crystal	space group	case	functional	remark	b(⁹³Nb) in A∥ = a + 2b [MHz]
alpha-quartz SiO2	P3221	Nb at the Si position (Nb_Si), charge 0, spin 1/2, about C2 symmetry, nucleus: Nb with 4 O at 1.89 to 1.90 Å, part of the defect and with the most spin	r²SCAN on HSE06 geometries	transition-metal guests' couplings missed their lab check; the orbital term is left out, and may be large; in a test radical the isotropic part was over 25% off the all-electron value	65.2
diamond cubic Si	Fd-3m	interstitial Nb, charge +2, spin 3/2, about Td symmetry, nucleus: Nb with 10 Si at 2.49 to 2.79 Å, part of the defect and with the most spin	DD-PBE0 on HSE06 geometries	transition-metal guests' couplings missed their lab check; sensitive to the k-mesh; the orbital term is left out, and may be large	0.00